Calculated properties

crystal	symmetry	theory	bulk modulus [GPa]
As8PdPt3	R-3, #148	PET-OMAD-S (machine-learned potential)	136
AgAlSe3SiTe	P1, #1	PET-OMAD-S (machine-learned potential)	36
H4La2S2Sr	I4/mmm, #139	PBEsol	67
HfTiNi4	F-43m	PET-OMat-S (machine-learned potential)	180
Cd2STe4Zn3	R3m, #160	PET-MAD-S 1.6 (machine-learned potential)	45
F5GaRb2	P4/mmm, #123	HISS	25
As4Ga2MgSn	I-42m, #121	PBE0	63
Cu2LaLuO2Te2	P4mm, #99	r²SCAN	78